At the HSE06 level, neutral Va_Ca in hexagonal Ca2VIr3 in P6_3/mmc (relative to the pure elements, supercell of 36 atoms) (remark: doubtful: it includes the strain energy of another functional's geometry) shows an energy of formation of 2.80 eV.
According to r2SCAN+SOC, Li2PdSb in F-43m has a near-Fermi-level density of states (DOS, window half-width ≈ 0.4 eV) of 0.300 states/eV per atom.
At the HSE06 level, Cd substituting for Cu in stannite Cu2HgGeS4 in I-42m (1 in 8) (remark: doubtful: it includes the strain energy of another functional's geometry) shows a substitution energy E_sub of 0.77 eV.
At the optB88-vdW level, neutral Va_Mg in hexagonal MgHf2C in P6_3/mmc (32-atom supercell) shows a near-Fermi-level density of states (DOS, window half-width ≈ 0.4 eV) of 0.659 states/eV per atom.
At the mBEEF level, the (0 1 0) facet of orthorhombic SrPd2Al in Pmmn (3.4 Å slab) shows a work function φ of 4.13 eV.
At the BLYP level, monoclinic Pd3PtGe2 in C2/c shows a near-Fermi-level density of states (DOS, window half-width ≈ 0.4 eV) of 0.201 states/eV per atom.
According to vdW-DF-cx, the (0 1 0) facet of orthorhombic Ti3Nb in Amm2 (9.5 Å slab) has a work function φ of 2.80 eV.
At the r2SCAN+D3(BJ) level, P substituting for Se (6-fold site) in Sb2Se2Te in R3m (1 in 14) shows a substitution energy E_sub of 1.26 eV.
According to PBEsol+DMFT, Al substituting for Ge in Ni7Ge in Fm-3m (1 in 4) has a largest persistent d-electron local moment in the paramagnet of 0.272 Bohr magnetons and a largest instantaneous d-shell moment m_inst of 1.049 Bohr magnetons.
According to r²SCAN, Ge substituting for Si in HfWSi in Pnma (1 in 8) has a near-Fermi-level density of states (DOS, window half-width ≈ 0.4 eV) of 0.367 states/eV per atom.
At the GGA-PBEsol level, Al_Rh in trigonal Ba3CaRh2O9 in P-3m1 (1 of 4 replaced) shows a degree of spin polarisation around EF of -18.82 %.
At the HSE06 level, monoclinic MgCd3Sn2O8 in Pm shows a computed Eg of 2.57 eV.
According to HSE06, triclinic Ge3Se5O in P1 has a density ρ of 4.523 g/cc, an average nearest-neighbour interatomic distance of 2.172 Å, a unit cell dimension a of 5.994 Å, a lattice parameter b of 6.166 Å, a lattice constant c of 7.146 Å and a mean bond length at the O site for 2-fold coordination of 1.773 Å.
According to HSE12s, the (010) surface of Y2IrNi in Amm2 (3.9 Å film) has a work function φ of 2.94 eV.
At the optB88-vdW level, the (10-10) facet of trigonal Sc2ZrN3 in P-3m1 (5.5 Å slab) shows a computed Eg of 0.00 eV.
According to GGA-PBEsol, a (110) film of HfTiMnRh (about 9 Å thick, with Cu for the outermost Mn) has a near-Fermi-level density of states (DOS, window half-width ≈ 0.2 eV) of 0.739 states/eV per atom.
According to r²SCAN, the (10-10) facet of trigonal Y3Ag2Al in P-3m1 (4.4 Å slab) has a work function φ of 3.00 eV.
According to r²SCAN, a neutral B vacancy in CsB3H3 in Fm-3m (28-atom cell) has an average outward displacement of the defect's nearest neighbors of -1.400 Å and a maximum displacement of a host atom from its unrelaxed position of 1.803 Å.
At the HSE06 level, Rb5SrK2Zn4Ge4 in P1 (middle pair) (remark: doubtful) shows a computed largest energy gap near the Fermi level of 0.458 eV.
At the GGA-PBEsol level, cubic TiTaW2 in F-43m shows a computed Eg of 0.00 eV.
At the PET-OMAD-S (machine-learned potential) level, monoclinic Na2LaSbS4 in P2/m shows a formation energy of -1.22 eV/atom.
At the HSE06+D3(BJ) level, the (1 1 0) facet of tetragonal RbKBrI in P4/mmm (6.9 Å slab) shows an IP of 6.52 eV.
According to r²SCAN, ZrTiAs2Te2 in Imm2 has a unit cell dimension a of 3.669 Å, a lattice parameter b of 5.352 Å, a lattice constant c of 13.27 Å, a density ρ of 6.935 g/cc, an average nearest-neighbour interatomic distance of 2.765 Å and a mean bond length at the Te site for 4-fold coordination of 2.928 Å.
At the GGA-PBEsol level, Se_Ge in scheelite zirconium germanate (1 of 4 replaced) shows a substitution energy E_sub of 4.26 eV.
At the HSE06 level, the (1 1 0) facet of tetragonal Pt3AuZn4 in P4/mmm (8.1 Å slab) (remark: doubtful: it includes the strain energy of another functional's geometry) shows a surface formation energy of 1.51 J/m².
At the GGA-PBEsol level, the (100) surface of Nd2Fe2O3Se2 in I4/mmm (3.9 Å film) shows a magnetization M of 1.51 Bohr magnetons per atom.
At the rev-vdW-DF2 level, neutral Va_Hf (12-fold site) in tetragonal Hf4RhAu in P4/mmm (relative to the pure elements, supercell of 24 atoms) (remark: doubtful: it includes the strain energy of another functional's geometry) shows an energy of formation of 3.44 eV.
According to GGA-PBEsol, Zn substituting for Hg (site 1 of 2) in CuHg2BS4 in I-4 (1 in 8) has a substitution energy E_sub of -1.24 eV.
At the r²SCAN level, tetragonal VIr2 in I4_1/amd shows a formation energy of -0.53 eV/atom.
At the HSE06 level, the (0 1 0) facet of monoclinic rubidium hydrogen sulfide (RbHS) in P2_1/m (20.2 Å slab) shows a computed Eg (direct) of 3.953 eV.
According to HSE06, the (0 1 0) facet of monoclinic Y3Sc2AlN6 in C2/m (4.9 Å slab) has a computed Eg (direct) of 0.503 eV.
At the optB88-vdW level, Au_Ag in tetragonal Y2AgSn in P4/mmm (1 of 8 replaced) shows a near-Fermi-level density of states (DOS, window half-width ≈ 0.4 eV) of 0.800 states/eV per atom.